{"formula": "O2/rutile SnO2(110), hydroxylated (terminal OH: 4.7 nm⁻², bridging OH: 4.7 nm⁻²)", "case": "associative (non-dissociative) adsorption at 0.78 nm⁻²", "xc": "RPBE-D3//r2SCAN+rVV10", "remark": "not checked against measurements; depends on the slab's thickness", "Ead (negative values indicate attraction to the surface) [eV]": -0.10}